Q: What does HSE06+D3 give for CsO₁₂Se₂Ta₃ (space group P3̄m1, No. 164)?
A: The theoretical band-gap energy is 4.25 eV.